Calculated properties

## Rb$_{3}$TlCl$_{6}$ in P2$_{1}$/c, No. 14
r2SCAN+rVV10 results
electron effective mass: 1.10 m0

## Li$_{2}$CaMoF$_{8}$ in I$\bar{4}$, No. 82
r2SCAN+U results
electron effective mass: 9.00 m0

## MnSn$_{2}$S$_{3}$ in Pnma, No. 62
r2SCAN+rVV10 results
electron effective mass: 0.45 m0

## Rb$_{6}$O(AsO$_{4}$)Cl in F$\bar{4}$3m, No. 216
r2SCAN+rVV10 results
electron effective mass: 0.45 m0

## Tl2PaSb2Se6 in C2/m
r2SCAN+rVV10 results
electron effective mass: 0.62 m0

## Gd$_{2}$NF$_{3}$ in C2/m, No. 12
r2SCAN results
electron effective mass: 16.00 m0

## Bi$_{4}$V$_{2}$O$_{11}$ in P1, No. 1
r2SCAN results
electron effective mass: 5.40 m0

## Na$_{2}$InAlTe$_{4}$ in I$\bar{4}$, No. 82
r2SCAN+rVV10 results
electron effective mass: 0.31 m0

## Rb3MnCl5 in I4/mcm
r2SCAN+U+rVV10 results
electron effective mass: 25.00 m0

## Sr$_{2}$OsH$_{6}$ in Fm$\bar{3}$m, No. 225
r2SCAN results
electron effective mass: 0.79 m0

## C$_{10}$H$_{7}$ClN$_{4}$ in P$\bar{1}$, No. 2
r2SCAN+rVV10 results
electron effective mass: 4.90 m0

## Tl$_{3}$BiNp$_{2}$S$_{6}$ in C2/m, No. 12
r2SCAN+rVV10 results
electron effective mass: 0.33 m0

## Y3InO6 in Cmc21
r2SCAN results
electron effective mass: 0.50 m0

## Rb$_{2}$Li$_{3}$Br$_{5}$ in C2/m, No. 12
r2SCAN+rVV10 results
electron effective mass: 0.37 m0

## MgMnSi$_{4}$O$_{10}$ in P4/ncc, No. 130
r2SCAN+U results
electron effective mass: 0.66 m0

## PKU-5 (Al4B6O15)
r2SCAN results
electron effective mass: 0.62 m0

## RuC4O4I2 in C2/c
r2SCAN+rVV10 results
electron effective mass: 3.10 m0

## Al$_{2}$TeS$_{4}$ in I4/m, No. 87
r2SCAN results
electron effective mass: 0.99 m0

## CsAgZn$_{2}$Cl$_{6}$ in C2/c, No. 15
r2SCAN+rVV10 results
electron effective mass: 0.41 m0

## CdMnS$_{2}$ in P3m1, No. 156
r2SCAN results
electron effective mass: 0.28 m0

## Cs$_{2}$PaSe$_{3}$ in C2/m, No. 12
r2SCAN+rVV10 results
electron effective mass: 9.00 m0

## Fr$_{2}$NaCuF$_{6}$ in Fm$\bar{3}$m, No. 225
r2SCAN results
electron effective mass: 7.70 m0

## CsLiInBr$_{3}$ in P2$_{1}$/m, No. 11
r2SCAN+rVV10 results
electron effective mass: 1.10 m0

## C$_{15}$H$_{18}$N$_{2}$O$_{3}$ in P$\bar{1}$, No. 2
r2SCAN+rVV10 results
electron effective mass: 10.00 m0

## K$_{2}$SrCuCl$_{5}$ in Cmc2$_{1}$, No. 36
r2SCAN+rVV10 results
electron effective mass: 0.45 m0

## Na$_{2}$TlPuBr$_{8}$ in P2/m, No. 10
r2SCAN+rVV10 results
electron effective mass: 0.68 m0

## Na$_{3}$BiCl$_{6}$ in R$\bar{3}$, No. 148
r2SCAN+rVV10 results
electron effective mass: 1.90 m0

## Cr2(PO4)I in P21/c
r2SCAN+U results
electron effective mass: 6.50 m0

## BaSr3Cl8 in Pm-3m
r2SCAN+rVV10 results
electron effective mass: 0.74 m0

## C$_{12}$H$_{16}$Br$_{2}$N$_{2}$Na$_{2}$O$_{7}$S$_{2}$ in C2, No. 5
r2SCAN+rVV10 results
electron effective mass: 7.90 m0

## NaTlAg$_{2}$Cl$_{6}$ in R3, No. 146
r2SCAN+rVV10 results
electron effective mass: 0.64 m0

## USr2Rb3S6 in C2/m
r2SCAN+rVV10 results
electron effective mass: 6.70 m0